SnMg2SiN4(100) surface (No. 82), 11.8 Å thick | DFT-HSE06 | theoretical smallest valence-to-conduction band gap at the same k-point: 0.671 eV
Al3AsSb2 (Imm2) | PBE+D3(BJ) (remark: doubtful: it includes the strain energy of another functional's geometry) | formation energy per atom: -0.18 eV atom⁻¹